First-principles data

Compound  System  Theory  Remark  Average length of the stretching bonds [Å]
amorphous Si3N4 with 4.3 NH2 and 4.3 NH per nm²  band of the symmetric Si-C stretch of CH3 bonded to Si (one mode per cell) at the reacting site after the step N-H* + SiMe3(NMe2) → N-SiMe3* + HNMe2, 1.2 nm² cell  rev-vdW-DF2  one small patch, and a learned potential made the glass; the product may have lower forms  1.884